Calculations on Heusler MnCo₂Sb with PBEsol yield a net spin moment of 1.48 μ_B/atom.

Calculations on In₂MnSr (I4/mmm, tetragonal) with LDA (remark: not the ground state) yield a net spin moment of 0.86 μ_B/atom.